HSEsol gives monoclinic SrTa₂Si₄O₁₄ (Pc, No. 7) a volume of 14.0 Å3/atom.
DFT (r2SCAN) predicts that rhombohedral SiO₂ (10-10) (R32, No. 155) has a surface energy of 1.21 J/m^2. When SiO2 (quartz, P3121) is measured, the surface energy is 1.03 J/m² (single crystal, (10-10) face, fracture surface energy).
DFT (r2SCAN) predicts that orthorhombic Hf₂TaO₂N₃ (Cmcm, No. 63) has a ΔH_f of -2.41 eV/atom.
DFT (r2SCAN) gives orthorhombic DyPtAl (Pnma, No. 62) an elastic shear modulus of 40 GPa and a Young's modulus of 108 GPa.
Eliashberg theory (on r2SCAN's linear response, with PBEsol's spin-orbit correction) gives tetragonal ordered Hf₀.₅Zr₀.₅Ta₂Nb₂ (P4/m, No. 83) (spin-orbit: if heavy) a coherence length ξ of the defect-free superconductor of 10 nm, a r2SCAN pairing gap variation over the Fermi surface, with spin-orbit correction if any of 19 % and a λ_ep⟨(ħω)²⟩ in r²SCAN, including any correction for spin–orbit coupling of 304 meV².
r2SCAN+U gives LuCuO3 (Pbcm) an elastic shear modulus of 69 GPa and a Young's modulus of 179 GPa.
DFT (r2SCAN) predicts that Ti₂GaC MAX phase (P6₃/mmc, No. 194) has an elastic shear modulus of 119 GPa and a Young's modulus of 283 GPa.
DFT (r2SCAN) gives K2NaSbSeS3 (Cm) an electronic part of the relative permittivity at the r²SCAN level of 4.14.
r2SCAN+rVV10 gives Ag3TaS4 (Pnma) a ΔH_f of -0.54 eV/atom.
DFT (r2SCAN) gives rhombohedral NaCu₃Re₆Te₃S₈ (R-3c, No. 167) a ρ_calc of 6.60 g/cc and an E_coh per atom of 4.66 eV/atom.
DFT (r2SCAN) predicts that tetragonal TiCo₄BeGa₂ (P4/mmm, No. 123) has a volume of 11.3 Å3/atom.
DFT (r2SCAN) predicts that cubic Li₂PdSi (F-43m, No. 216) has a bulk modulus B_0 of 90 GPa.
DFT (r2SCAN) gives monoclinic CaLu₃AlSiO₉ (P2₁/c, No. 14) a magnetic moment per atom of 0.00 μB/atom.
DFT (r2SCAN) predicts that cubic Fe₂CoRh (211) (Fm-3m, No. 225) has a surface energy of 2.51 J/m^2.
DFT-PBEsol gives trigonal Zr₄InB₇ (P-3m1, No. 164) a ρ_calc of 6.61 g/cc and a N(E_F) of 0.30 per eV per atom.
DFT (r2SCAN) gives orthorhombic Rh₄Si₃As (Cmc2₁, No. 36) a volume of 14.2 Å3/atom.
DFT (r2SCAN) gives triclinic ordered Ba₀.₂₅Sr₀.₇₅WON₂ (01-1) (P1, No. 1) (remark: may be polar) a surface energy of 2.04 J/m^2.
DFT (r2SCAN) gives orthorhombic Mg₃N₂ (Pbcn, No. 60) a volume of 11.6 Å3/atom.
DFT (r2SCAN) predicts that tetragonal ordered ZnGe₀.₅Si₀.₅N₂ (I-4, No. 82) (temperature: 300, carriers: electrons, doping: 19) has an AMSET peak σS² along the most favourable axis divided by σS² along the least favourable axis at equal n-type doping and 300 K of 1.0, a peak n-type ZT at 300 K with an assumed lattice thermal conductivity of 0.15, an electron deformation potential of 6.9 eV, a clamped-ion permittivity ε_∞ used for AMSET transport calculations of 5.2, a static dielectric constant used in AMSET of 9.7 and an effective PO phonon energy ħω_PO of 79 meV.
DFT (r2SCAN) predicts that cubic BaNbO₃ has a bulk modulus B_0 of 185 GPa.
DFT (r2SCAN) gives rhombohedral SnBi₄As₃ (R3m, No. 160) a r.m.s. velocity on the Fermi surface of 6.13 10⁵ m/s.
DFT (r2SCAN) predicts that triclinic Gd₂O₃ (P-1, No. 2) has a bulk modulus B_0 of 142 GPa. When Gd2O3 (cubic C-type, Ia-3) is measured, the bulk modulus is 118 GPa (Birch-Murnaghan fit with free pressure derivative 13.9, uncertainty 21 GPa, high-pressure XRD).
DFT (r2SCAN) predicts that Ta3Co20B6 (Fm-3m) has a bulk modulus B_0 of 264 GPa.
hybrid DFT (HSE06) gives hexagonal LiNbO₂ (P6₃/mmc, No. 194) (temperature: 300) a lattice part of the thermal conductivity parallel to c at 300 K (Boltzmann transport theory, HSE06 hybrid DFT) of 4.71 W/m·K.
DFT (r2SCAN) predicts that Ba3LaLu2ScO9 (R3) has a ΔH_f of -3.45 eV/atom.
DFT (r2SCAN) predicts that W5Cu2Al13 (I4/m) has a ΔH_f of -0.21 eV/atom.
r2SCAN+D4 gives trigonal PtAuTe₄ (P-3m1, No. 164) a ρ_calc of 9.82 g/cc, an energy relative to competing phases of 21 meV per atom and a N(E_F) of 0.51 per eV per atom.
DFT-PBEsol predicts that tetragonal Sc₆SiN₄ (I4/mmm, No. 139) has an elastic shear modulus of 86 GPa and a Young's modulus of 218 GPa.
DFT (r2SCAN) predicts that rhombohedral BaSnTe₂ (R-3m, No. 166) has a ρ_calc of 5.53 g/cc, an energy relative to competing phases of 71 meV per atom and an E_coh per atom of 3.58 eV/atom.
DFT (r2SCAN) predicts that tetragonal CoNiBe₂ (213) (I4/mmm, No. 139) (no spin) has a workfunction of 4.62 eV.
r2SCAN+rVV10 predicts that monoclinic AsTeSe₄ (C2/m, No. 12) has a plasma frequency along the a axis of 2.95 eV, a plasma frequency along the b axis of 3.56 eV, a Drude plasma frequency for E ∥ c of 3.49 eV and a largest principal plasma frequency of 3.56 eV.
DFT (r2SCAN) predicts that tetragonal BaTeF (112) (P4/nmm, No. 129) has a workfunction of 3.50 eV.